DFT results

HISS gives a Ga-on-Ge substitution in PdGeSe4 (No. 2) (on 1 of 6 sublattice sites) a near-Fermi-level density of states (DOS, window half-width ≈ 0.4 eV) of 0.158 states/eV per atom.
r2SCAN+SOC gives LaPtCu4 (No. 216) a near-Fermi-level density of states (DOS, window half-width ≈ 0.4 eV) of 0.447 states/eV per atom.
HSE06 gives a Si-on-Al substitution in Ti2AgAl3 (No. 166) (on 1 of 12 sublattice sites) a near-Fermi-level density of states (DOS, window half-width ≈ 0.4 eV) of 0.351 states/eV per atom, a spin polarisation near the Fermi level of -34.58 % and a highest spin moment of any atom of 1.058 Bohr magnetons.
PBEsol gives an Ir-on-Rh substitution in YRhPdIn (No. 216) (on 1 of 8 sublattice sites) a near-Fermi-level density of states (DOS, window half-width ≈ 0.4 eV) of 0.600 states/eV per atom.
HISS predicts that Sc2Rh5CuB2 (P4/mbm) has a near-Fermi-level density of states (DOS, window half-width ≈ 0.4 eV) of 0.312 states/eV per atom.
vdW-DF-cx gives Pd substituting for Zr in 1T-ZrTe2 (P-3m1) (1 in 9) a near-Fermi-level density of states (DOS, window half-width ≈ 0.4 eV) of 0.378 states/eV per atom.
r2SCAN+rVV10 predicts that a neutral S vacancy (site 4 of 8) in ZrWMo2S8 (No. 156) (36 atoms/cell) has a near-Fermi-level density of states (DOS, window half-width ≈ 0.4 eV) of 0.215 states/eV per atom.
HSE06 predicts that a Fe-on-Ni substitution in shandite-type Ni3In2Se2 (on 1 of 12 sublattice sites) has a near-Fermi-level density of states (DOS, window half-width ≈ 0.4 eV) of 0.210 states/eV per atom, a spin polarisation near the Fermi level of 10.82 %, a cell spin magnetic moment of 6.42 Bohr magnetons and a highest spin moment of any atom of 3.055 Bohr magnetons.
r2SCAN+rVV10 gives a Ga-on-Si substitution (9-fold site) in LaNi6Si4 (No. 187) (on 1 of 12 sublattice sites) a near-Fermi-level density of states (DOS, window half-width ≈ 0.4 eV) of 0.538 states/eV per atom.
HSE06 predicts that a Co-on-Pd substitution in MnP-type PdSi (No. 62) (on 1 of 16 sublattice sites) has a near-Fermi-level density of states (DOS, window half-width ≈ 0.4 eV) of 0.216 states/eV per atom.
r2SCAN gives Zr12AlGaO2 (No. 148) a near-Fermi-level density of states (DOS, window half-width ≈ 0.4 eV) of 0.813 states/eV per atom and a ΔH_mix relative to Zr6AlO (R-3) and Zr6GaO (R-3) of 0.300 meV atom⁻¹.
r2SCAN predicts that Cu3AsTe4 (Pmn21) has a near-Fermi-level density of states (DOS, window half-width ≈ 0.4 eV) of 0.399 states/eV per atom.
r2SCAN gives CuCN2 (Cmcm) a near-Fermi-level density of states (DOS, window half-width ≈ 0.4 eV) of 0.283 states/eV per atom.
r2SCAN+SOC predicts that a Nb-on-Ta substitution (site 1 of 2) in TiTaC (No. 160) (on 1 of 8 sublattice sites) has a near-Fermi-level density of states (DOS, window half-width ≈ 0.4 eV) of 0.605 states/eV per atom.
WC predicts that B1 ZrC has a near-Fermi-level density of states (DOS, window half-width ≈ 0.4 eV) of 0.168 states/eV per atom.
WC gives a Mn-on-Cr substitution in Ta2CrFe3 (No. 166) (on 1 of 4 sublattice sites) a near-Fermi-level density of states (DOS, window half-width ≈ 0.4 eV) of 1.258 states/eV per atom, a spin polarisation near the Fermi level of -10.36 %, a cell spin magnetic moment of 7.336 Bohr magnetons and a highest spin moment of any atom of 0.790 Bohr magnetons.